[DFT (r2SCAN)] Ba2Ag2CoO2Se2 (I4/mmm) (remark: doubtful: it relaxed to a cell whose proportions differ from the given one's by over 8%): net spin moment = 0.33 μB per atom
[DFT (PBEsol)] RbMgCrF6 (P312), (11-20) surface, 10.5 Å film: net spin moment = 0.33 μB per atom
[hybrid DFT (HSE06)] monoclinic Mg2Sc2MnS6 (C2/m, no. 12), (110) surface, 5.2 Å film: net spin moment = 0.45 μB per atom
[DFT (r2SCAN)] monoclinic Na2Li2IrO4 (C2/m, no. 12), (001) surface, 12.0 Å film: net spin moment = 0.11 μB per atom
[DFT (r2SCAN)] FePt8, film with its surfaces parallel to the (100) planes, about 8 Å thick ({110} on the underlying cubic axes), with Pd for the outermost Pt: net spin moment = 0.68 μB per atom
[DFT (r2SCAN)] tetragonal Fe2Co3Pt5 (P4/mmm, no. 123), (110) surface, 5.7 Å film: net spin moment = 1.53 μB per atom
[HISS] orthorhombic MnFe3PtNi3 (Imm2, no. 44), (010) surface, 9.0 Å film: net spin moment = 2.11 μB per atom
[hybrid DFT (HSE06)] tetragonal Co2Cu2Al (I4/mmm, no. 139), (001) surface, 14.2 Å film: net spin moment = 0.62 μB per atom
[DD-RSH-CAM] cubic CsRb2CrF6 (Fm-3m, no. 225): net spin moment = 0.30 μB per atom
[hybrid DFT (HSE06)] Co2NiAl4 (R3m), (11-20) surface, 6.8 Å film: net spin moment = 0.45 μB per atom
[DFT (PBEsol)] Gd2Pd2In (P4/mbm): net spin moment = 2.84 μB per atom
[PBEsol+SOC] Fe4Al3, film with its surfaces parallel to the (001) planes, about 10 Å thick ({100} on the underlying cubic axes): net spin moment = 1.11 μB per atom
[BLYP] orthorhombic MnAl3 (Fmmm, no. 69): net spin moment = 0.44 μB per atom
[PBEsol+SOC] DyTiGe, (001) film, about 8 Å thick, with Sc for the outermost Dy: net spin moment = 0.05 μB per atom
[hybrid DFT (HSE06)] Heusler NbCo2Ga, (110) surface, 6.2 Å film: net spin moment = 0.71 μB per atom
[hybrid DFT (HSE06)] Co3Pd, film with its surfaces parallel to the (0001) planes, about 8 Å thick, with Cu for the outermost Pd: net spin moment = 1.53 μB per atom
[vdW-DF-cx] tetragonal CoPt2 (I4/mmm, no. 139), (100) surface, 4.0 Å film: net spin moment = 0.99 μB per atom
[DFT (PBEsol)] orthorhombic Fe2CoNi3 (Cmmm, no. 65), (100) surface, 5.2 Å film: net spin moment = 1.63 μB per atom
[HSE12] fergusonite GdTaO4 (C2/c, no. 15), (010) surface, 5.5 Å film: net spin moment = 1.17 μB per atom
[HISS] orthorhombic IrF4 (Fdd2, no. 43): net spin moment = 0.20 μB per atom
[MVS] rhombohedral Sr8RuIrO12 (R-3, no. 148): net spin moment = 0.14 μB per atom
[MS-B86bl] scheelite-type UGeO4, (001) surface, 11.0 Å film: net spin moment = 0.33 μB per atom
[hybrid DFT (HSE06)] cotunnite-type MnF2 (Pnma), (010) surface, 10.5 Å film (remark: not the ground state): net spin moment = 1.67 μB per atom
[DFT (PBEsol)] cubic ordered CrFe2Al0.25Ga0.75 (P-43m, no. 215) (remark: doubtful): net spin moment = 0.62 μB per atom
[hybrid DFT (HSE06)] MnRh5In4 (P4/mmm), (110) surface, 8.9 Å film: net spin moment = 0.48 μB per atom
[hybrid DFT (HSE06)] tetragonal Rb2NiBr5 (I4mm, no. 107), (100) surface, 18.6 Å film: net spin moment = 0.12 μB per atom
[rVV10] monoclinic Mo2VSe5Te (Cm, no. 8): net spin moment = 0.07 μB per atom
[DFT (PBEsol)] orthorhombic FePt3Ni4 (Immm, no. 71): net spin moment = 0.86 μB per atom
[DFT (PBEsol)] hexagonal PrRh3B2 (P6/mmm, no. 191): net spin moment = 0.32 μB per atom
[hybrid DFT (HSE06)] monoclinic RbMgMnCl6 (C2, no. 5): net spin moment = 0.44 μB per atom
[DFT (LDA)] NpSb (Fm-3m): net spin moment = 1.95 μB per atom
[DFT (LDA)] MnAl2Ge, film with its surfaces parallel to the (001) planes, about 8 Å thick (on the ordered crystal's own axes), with Tl for the outermost Al: net spin moment = 0.54 μB per atom